crystal	space group	method	d_NN(Sc–As) [angstrom]	d_NN(Sc–Se) [angstrom]
Sc4As3Se	Pm-3m	DFT (r2SCAN)	2.73	2.73